Simulation summary

- ordered Mg0.25Zn0.75O (P3m1, trigonal), +1.6% (0001) biaxial strain: r2SCAN hole mass (harmonic mean over directions) 0.754 m_e, energy relative to the unstrained cell 4.039 meV/atom, mean in-plane stress, positive in tension 3.273 GPa
- NaBaF3 (Pm-3m, cubic): AM05 hole mass (harmonic mean over directions) 2.089 m_e
- ordered Hf0.5Zr0.5O2 (Pc, monoclinic), -1.5% (001) biaxial strain: PBEsol hole mass (harmonic mean over directions) 2.117 m_e, energy relative to the unstrained cell 7.878 meV/atom, mean in-plane stress, positive in tension -7.411 GPa
- InAlO3 (R32, rhombohedral): LDA (remark: doubtful) hole mass (harmonic mean over directions) 1.676 m_e
- Li8TiO6 (R-3, rhombohedral), at p = 9 GPa: PBEsol hole mass (harmonic mean over directions) 1.171 m_e
- tritellurium dichloride (P2_1/c, monoclinic): optB88-vdW (remark: doubtful) hole mass (harmonic mean over directions) 1.933 m_e
- LaBi2FeO6 (R3, rhombohedral): r²SCAN+rVV10 (remark: doubtful) hole mass (harmonic mean over directions) 2.192 m_e
- ordered PbHf0.5Ti0.5O3 (P4mm, tetragonal): r2SCAN hole mass (harmonic mean over directions) 0.566 m_e